DFT results

At the PBEsol level, the (11-20) surface of Hf2TiNbN4 in R3m (6.2 Å film) shows an electronic density of states near the Fermi level (within about 0.2 eV) of 0.501 states/eV per atom. According to r2SCAN, a (111) slab of Ni<sub>6</sub>Zn<sub>2</sub>N (~12 Å thick, indexed on the ordered crystal's axes) has an electronic density of states near the Fermi level (within about 0.2 eV) of 0.445 states/eV per atom.